| formula | space group | functional | result |
|---|---|---|---|
| indium telluride (InTe) | C2/m | r2SCAN+rVV10 | C11 93.9 GPa; C12 24.1 GPa; C13 25.9 GPa; C22 65.0 GPa; C23 14.2 GPa; C33 17.2 GPa |
| LuP3O9 | Cc, no. 9 | r2SCAN | C11 107 GPa; C12 22.7 GPa; C13 13.3 GPa; C22 77.9 GPa; C23 25.9 GPa; C33 59.9 GPa |
| RuAg3F7 | Cm, No. 8 | r2SCAN | C46 5.3 GPa |
| zirconium nickel antimonide (Zr$_2$Ni$_2$Sb) | P4/mbm | r2SCAN | C11 238 GPa; C12 91.8 GPa; C13 119 GPa; C33 182 GPa; C44 68.6 GPa; C66 61.7 GPa |
| Gd(SO$_4$)(OH) | P2$_1$/c | r2SCAN | C11 157 GPa; C12 51.3 GPa; C13 87.2 GPa; C22 175 GPa; C23 72.5 GPa; C33 95.2 GPa |
| Mg3Pt5 | Cmmm | r2SCAN | C44 111 GPa; C55 86.4 GPa; C66 105 GPa |
| ZrTeS | C2/m | r2SCAN+rVV10 | C11 34.5 GPa; C12 13.5 GPa; C13 16.6 GPa; C22 94.6 GPa; C23 15.8 GPa; C33 81.9 GPa |
| zirconium ruthenium oxide (Zr$_6$RuO) | P$\bar{1}$ | r2SCAN | C44 70.6 GPa; C55 69.2 GPa; C66 43.4 GPa; C14 1.0 GPa; C15 -9.2 GPa; C16 8.4 GPa |
| C$_8$H$_{10}$Cl$_2$O$_4$Pb$_2$ | P2$_1$/c | r2SCAN+rVV10 | C46 1.6 GPa |
| FeCoGa2 | P4/mmm | r2SCAN | C11 295 GPa; C12 56.6 GPa; C13 117 GPa; C33 283 GPa; C44 98.8 GPa; C66 3.2 GPa |
| zirconium indium carbide (Zr$_3$InC) | Cmcm | r2SCAN | C44 88.7 GPa; C55 91.0 GPa; C66 94.2 GPa |
| intermetallic La$_2$Ag$_3$Zn$_4$Ga | P$\bar{4}$m2 | r2SCAN | C11 97.9 GPa; C12 58.0 GPa; C13 73.0 GPa; C33 84.6 GPa; C44 18.8 GPa; C66 4.9 GPa |
| SrHo2O4 | Pnma | r2SCAN | C11 180 GPa; C12 75.7 GPa; C13 64.5 GPa; C22 292 GPa; C23 92.1 GPa; C33 238 GPa |
| Y2RhSn | P21/m | r2SCAN | C11 130 GPa; C12 49.9 GPa; C13 38.4 GPa; C22 117 GPa; C23 77.4 GPa; C33 109 GPa |
| lanthanum tungsten oxide (La$_5$W$_2$O$_{12}$) | C2/m | r2SCAN+U | C46 6.2 GPa |
| cesium lutetium tungsten oxide (CsLuW$_2$O$_8$) | P2/c | r2SCAN | C46 1.9 GPa |
| bismuth vanadium oxide (BiVO$_4$) | C2 | r2SCAN | C11 49.8 GPa; C12 8.3 GPa; C13 21.9 GPa; C22 34.4 GPa; C23 3.9 GPa; C33 66.9 GPa |
| NiP$_2$S$_6$ | C2 | r2SCAN+rVV10 | C46 -0.6 GPa |
| intermetallic CoNi$_8$Rh$_4$ | C2/m | r2SCAN | C46 7.4 GPa |
| Y3Ge5 | P-62c | r2SCAN | C11 148 GPa; C12 41.9 GPa; C13 50.1 GPa; C33 157 GPa; C44 64.4 GPa |
| Sc5SbTe4 | Immm | r2SCAN+rVV10 | C44 20.9 GPa; C55 74.2 GPa; C66 21.4 GPa |
| Ta2CTe2 | P-3m1 | r2SCAN+rVV10 | C11 227 GPa; C12 45.8 GPa; C13 16.7 GPa; C33 69.5 GPa; C44 27.0 GPa; C14 -0.7 GPa |
| K$_3$H$_5$P$_4$O$_{14}$ | C2/c | r2SCAN | C11 39.3 GPa; C12 6.8 GPa; C13 23.3 GPa; C22 50.8 GPa; C23 11.5 GPa; C33 48.7 GPa |
| lanthanum iodide (LaI) | P6$_3$/mmc | r2SCAN+rVV10 | C11 82.6 GPa; C12 27.0 GPa; C13 31.6 GPa; C33 85.8 GPa; C44 48.2 GPa |